{"formula": "amorphous InGaZnO4 (cooled at 270 K/ps)", "case": "Ga atom (bonded to 4 O; 3.83 Å from the defect) at an O vacancy holding two H (charge 0; as two H on metals; the missing O was bonded to 2 In and 1 Ga; nearest metals Ga at 1.8 Å, In at 2.3 Å, Zn at 2.8 Å, In at 2.9 Å and Zn at 3.5 Å)", "xc": "DFT (r2SCAN)", "remark": "such values missed their lab check; a learned potential made the glass; includes a lasting rearrangement of the glass", "⁷¹Ga quadrupole coupling constant (C_Q) [MHz]": -18.1, "asymmetry ηQ of the quadrupole coupling tensor": 0.73}